First-principles data

Hg4S2SeTe in I-42m, As substituting for Te, 1 in 4 by GGA-PBEsol → energy of substitution 0.89 eV